Computed values

Formula  Symmetry  Case  Method  Remark  Result
NaTa3O8  Ibam  manganese substituting for tantalum (MnTa), 8j site at (0.24, 0.26, 0)  r2SCAN with HSE06 band edges  -  300 K emission peak width (FWHM) for capture of a VBM hole by the -2 charge state 0.63 eV
LiTlNd2Mo4O16  C2/c  Li on Nd's site  HSE06 hybrid DFT  further charges may be stable; 4f levels left out  (−1/−2) thermodynamic transition level above the valence band edge 0.78 eV; (−1/−2) thermodynamic transition level below the conduction band edge 3.03 eV
MgZnSeS  R3m  nitrogen substituting for selenium (NSe), growth conditions giving the lowest defect formation energy  r2SCAN with HSE06 band edges  further charges may be stable  formation energy E_f of the defect with charge +1 for a Fermi level at the top of the valence band 3.99 eV; formation energy E_f of the defect with charge 0 for a Fermi level at the top of the valence band 3.02 eV; formation energy E_f of the defect with charge -1 for a Fermi level at the top of the valence band 3.42 eV
ordered ZnSe0.25S0.75  R3m  selenium on the zinc site (SeZn), Wyckoff 3a (0, 0, 0.5), at the chemical potential limit that most favors the defect  r2SCAN with HSE06 band edges  further charges may be stable  formation energy E_f of the defect with charge +2 for a Fermi level at the top of the valence band 2.04 eV; formation energy E_f of the defect with charge +1 for a Fermi level at the top of the valence band 1.91 eV; formation energy E_f of the defect with charge 0 for a Fermi level at the top of the valence band 2.28 eV; formation energy E_f of the defect with charge -1 for a Fermi level at the top of the valence band 3.96 eV; formation energy E_f of the defect with charge -2 for a Fermi level at the top of the valence band 5.89 eV